Computed values

| Formula | Method | Energy per unit interface area [J/m²] |
|---|---|---|
| K/Si(110) Schottky junction | r2SCAN | 0.731 |
| Pd$_2$Si/In$_2$AsP(001) Schottky junction | r2SCAN | 0.751 |
| Ag/BP(001) Schottky junction | r2SCAN | 1.20 |
| PdSi/Si(100) Schottky junction | r2SCAN | 1.03 |
| Zn/SiGe(110) Schottky junction | r2SCAN | 0.839 |
| NiGe/AlAs(001) Schottky junction | r2SCAN | 1.37 |
| Mo$_2$C/ZnS(001) Schottky junction | r2SCAN | 1.41 |
| AuGa$_2$/InP(110) Schottky junction | r2SCAN | 0.644 |
| Pd2Si on CdSe(000-1) | r2SCAN | 1.16 |
| Zr on CdSe(000-1) | r2SCAN | -1.29 |
| Cu on BeTe(110) | r2SCAN | 1.17 |
| Cu/BAs(110) Schottky junction | r2SCAN | 1.46 |
| TiGe$_2$/InAs(110) Schottky junction | r2SCAN | 1.04 |
| Mo on Cd2SeTe(110) | r2SCAN | 1.27 |
| Na/ZnS(110) Schottky junction | r2SCAN | -1.71 |
| Tl/In$_2$AsP(001) Schottky junction | r2SCAN | 0.654 |
| Cr/Ge(110) Schottky junction | r2SCAN | 1.45 |
| MoSi$_2$/In$_2$AsP(110) Schottky junction | r2SCAN | 1.86 |
| Lu/GaP(100) Schottky junction | r2SCAN | -3.12 |
| TiSi$_2$/GaP(110) Schottky junction | r2SCAN | 1.38 |
| Pd/Si(110) Schottky junction | r2SCAN | -4.03 |
| CoSi$_2$/Cd$_2$SeTe(110) Schottky junction | r2SCAN | 1.53 |
| MoSi$_2$/Cd$_2$SeTe(001) Schottky junction | r2SCAN | 1.97 |
| C$_{49}$-TiSi$_2$/CdTe(001) Schottky junction | r2SCAN | 0.652 |
| Pd on ZnS(001) | r2SCAN | 0.805 |
| Tb/Cd$_2$SeTe(001) Schottky junction | r2SCAN | -2.81 |
| ZrSi$_2$/InGaAs$_2$(001) Schottky junction | r2SCAN | -0.0235 |
| ScSi/CdS(0001) Schottky junction | r2SCAN | -1.21 |
| IrO$_2$/SiGe(100) Schottky junction | r2SCAN | -3.68 |
| Ti$_3$SiC$_2$/InAlP$_2$(110) Schottky junction | r2SCAN | -0.504 |
| Er/Ga$_2$AsSb(001) Schottky junction | r2SCAN | -3.44 |
| Ti on BeTe(110) | r2SCAN | 0.121 |